Cs<sub>2</sub>BeCrS<sub>4</sub> (space group Fddd), at 300 K by r2SCAN+rVV10 → κ<sub>L</sub> along a 2.6 W/m·K, κ<sub>ph</sub> ∥ b 0.81 W/m·K, κ<sub>L</sub> along c 0.51 W/m·K
GeS<sub>2</sub> (space group P4<sub>2</sub>/nmc), at 300 K by r2SCAN+rVV10 → κ<sub>L</sub> along a 37 W/m·K, κ<sub>ph</sub> ∥ b 37 W/m·K, κ<sub>L</sub> along c 1.3 W/m·K